We ran DFT-r2SCAN on MgHgZn2S4 [I-42m] and found that its a is 5.545 Å and its length of lattice vector c is 11.33 Å.
We ran DFT-r2SCAN on Ti₄Ir₇Ge₆ [Im3̄m, No. 229] and found that its a is 8.018 Å.
We ran DFT-r2SCAN on Cr substituting for Nb in Nb2GaC MAX phase [P63/mmc] (1 in 16) and found that its a is 3.133 Å, its length of lattice vector c is 13.41 Å, its doped-site bond distance d_avg, averaged over the 3 nearest neighbours is 2.028 Å and its relative change in volume per atom is -1.378 %.
We ran DFT-r2SCAN on Lu(Sr) in double perovskite Sr₂AlTaO₆ (1 in 8) and found that its a is 7.771 Å and its relative change in volume per atom is -0.604 %.
We ran DFT-PBEsol on Re substituting for Mn in TiMn2Al [P4/mmm] (1 in 16) and found that its a is 4.092 Å, its length of lattice vector c is 3.074 Å, its doped-site bond distance d_avg, averaged over the 8 nearest neighbours is 2.586 Å and its relative change in volume per atom is 1.262 %.
When La5Tl3 [C2/c] is calculated with DFT-PBEsol, the a is 14.12 Å, the b is 12.67 Å and the length of lattice vector c is 6.249 Å.
We ran DFT-r2SCAN on K₂RuBr₆ [C2/m, No. 12] and found that its a is 12.36 Å, its b is 7.426 Å and its length of lattice vector c is 7.562 Å.
We ran DFT-r2SCAN on Zr(Nb) (site 3 of 3) in Ta₇Nb₅ [Cmmm, No. 65] (1 in 10) and found that its a is 6.640 Å, its b is 19.88 Å, its length of lattice vector c is 3.313 Å, its doped-site bond distance d_avg, averaged over the 8 nearest neighbours is 2.924 Å and its relative change in volume per atom is 0.954 %.
When Au(Be) (site 1 of 3) in Be₃Zn₃SeTe₅ [P3m1, No. 156] (1 in 9) is calculated with DFT-r2SCAN, the a is 4.110 Å, the length of lattice vector c is 20.51 Å, the doped-site bond distance d_avg, averaged over the 4 nearest neighbours is 2.676 Å and the relative change in volume per atom is 1.343 %.
We ran DFT-r2SCAN on Sb(Se) in NaAlSe₂ [C2/c, No. 15] (1 in 16) and found that its a is 8.772 Å, its b is 9.312 Å, its length of lattice vector c is 6.269 Å, its doped-site bond distance d_avg, averaged over the 2 nearest neighbours is 2.644 Å and its relative change in volume per atom is 2.604 %.
When Si(Sn) in SnS₂ [Fd3̄m, No. 227] (25% Si) is calculated with DFT-HSE06, the a is 10.22 Å, the doped-site bond distance d_avg, averaged over the 6 nearest neighbours is 2.339 Å and the relative change in volume per atom is -5.967 %.
We ran r2SCAN+rVV10 on Mo(Hf) in HfS₃ [P2₁/m, No. 11] (1 in 8) and found that its a is 5.071 Å, its b is 3.548 Å, its length of lattice vector c is 9.035 Å, its doped-site bond distance d_avg, averaged over the 8 nearest neighbours is 2.534 Å and its relative change in volume per atom is -1.462 %.
When Ga(Sn) in SnPtS₂Se₂ [C2, No. 5] (12.5% Ga) is calculated with DFT-r2SCAN, the a is 8.364 Å, the b is 8.564 Å, the length of lattice vector c is 5.016 Å, the doped-site bond distance d_avg, averaged over the 6 nearest neighbours is 2.905 Å and the relative change in volume per atom is -1.510 %.
When Br(Se) in chalcopyrite CuInSe₂ [I4̄2d, No. 122] (1 in 16) is calculated with DFT-r2SCAN, the a is 5.836 Å, the length of lattice vector c is 11.78 Å, the doped-site bond distance d_avg, averaged over the 4 nearest neighbours is 2.826 Å and the relative change in volume per atom is 2.036 %.
When Zn(Ga) (site 1 of 3) in Ga₃Al₅P₇As [R3m, No. 160] (1 in 9) is calculated with DFT-r2SCAN, the a is 3.885 Å, the length of lattice vector c is 76.07 Å, the doped-site bond distance d_avg, averaged over the 4 nearest neighbours is 2.372 Å and the relative change in volume per atom is -0.089 %.
We ran r2SCAN+D3(BJ) on Sb(Se) in Te₂Se [R3m, No. 160] (1 in 16) and found that its a is 4.064 Å, its length of lattice vector c is 19.54 Å, its doped-site bond distance d_avg, averaged over the 3 nearest neighbours is 2.957 Å and its relative change in volume per atom is -0.146 %.
We ran DFT-HSE06 on Ga₃AlN₄ [R3m, No. 160] and found that its a is 3.157 Å and its length of lattice vector c is 30.94 Å.
We ran DFT-r2SCAN on Sr₂NiTaO₆ [I4/m, No. 87] and found that its a is 5.450 Å and its length of lattice vector c is 8.076 Å.
When TaV₃Mo₄ [Pmmm, No. 47] is calculated with DFT-r2SCAN, the a is 3.107 Å, the b is 4.409 Å and the length of lattice vector c is 8.713 Å.
We ran DFT-r2SCAN on F(O) (next to 6 Ba) in Ba₃NiO₅ [I4/mcm, No. 140] (1 in 20) and found that its a is 7.275 Å, its length of lattice vector c is 11.58 Å, its doped-site bond distance d_avg, averaged over the 6 nearest neighbours is 2.837 Å and its relative change in volume per atom is -0.002 %.
When Ir substituting for Pt in PtZn3 [I4/mmm] (1 in 9) is calculated with DFT-r2SCAN, the a is 3.737 Å, the length of lattice vector c is 7.957 Å, the doped-site bond distance d_avg, averaged over the 12 nearest neighbours is 2.680 Å and the relative change in volume per atom is -0.258 %.
When Ta₂NbRu [Fm3̄m, No. 225] is calculated with DFT-r2SCAN, the a is 6.423 Å.
When a (100) thin film of CuNb₂O₆ (about 11 Å thick (on the ordered crystal's own axes)) is calculated with DFT-PBEsol (remark: not the ground state), the a is 5.143 Å, the b is 6.426 Å, the ⟨d_NN⟩ is 1.856 Å and the thickness between the outermost atoms is 9.472 Å.
We ran DFT-r2SCAN on Ca₂Pd₆Ge₃ [P6̄2m, No. 189] and found that its a is 7.392 Å, its length of lattice vector c is 4.271 Å, its mass density is 7.695 g/cm³, its ⟨d_NN⟩ is 2.552 Å and its minimum atomic pair distance r_min is 2.447 Å.
We ran DFT-HSE06 on Pb substituting for Ge in chalcopyrite ZnGeP2 [I-42d] (10% Pb) and found that its a is 5.499 Å, its length of lattice vector c is 10.84 Å, its doped-site bond distance d_avg, averaged over the 4 nearest neighbours is 2.556 Å and its relative change in volume per atom is 1.775 %.
When Y₈CuAs₃Te₄ [R3̄m, No. 166] is calculated with DFT-r2SCAN, the a is 8.405 Å and the length of lattice vector c is 21.12 Å.
We ran DFT-HSE06 on N(O) in SrLa₂RuO₆ [R3̄, No. 148] (1 in 24) and found that its a is 6.091 Å, its length of lattice vector c is 13.80 Å, its average distance from the dopant site to its nearest neighbor is 1.824 Å and its relative change in volume per atom is 0.361 %.
We ran DFT-r2SCAN on Ru(Zn) in stannite Cu₂ZnSnS₄ (1 in 5) and found that its a is 5.452 Å, its length of lattice vector c is 10.68 Å, its doped-site bond distance d_avg, averaged over the 4 nearest neighbours is 2.257 Å and its relative change in volume per atom is 0.085 %.
When WFePt2 [P4/mmm] is calculated with DFT-r2SCAN, the a is 2.732 Å, the length of lattice vector c is 7.827 Å, the mass density is 17.90 g/cm³, the ⟨d_NN⟩ is 2.725 Å and the minimum atomic pair distance r_min is 2.723 Å.
We ran DFT-HSE06 on Pt(V) in B-V₂O₅ (1 in 8) and found that its a is 12.08 Å, its b is 4.662 Å, its length of lattice vector c is 5.319 Å, its doped-site bond distance d_avg, averaged over the 3 nearest neighbours is 1.940 Å and its relative change in volume per atom is 2.521 %.
We ran DFT-PBEsol on Lu(Er) in elpasolite Rb₂NaErF₆ (1 in 4) and found that its a is 8.813 Å, its doped-site bond distance d_avg, averaged over the 6 nearest neighbours is 2.121 Å and its relative change in volume per atom is -0.380 %.
When HgPF₆Br [P1, No. 1] is calculated with HSE06+D3, the a is 4.609 Å, the b is 5.394 Å, the length of lattice vector c is 5.961 Å, the mass density is 4.840 g/cm³, the ⟨d_NN⟩ is 1.810 Å and the mean spacing of neighbouring layers is 5.956 Å.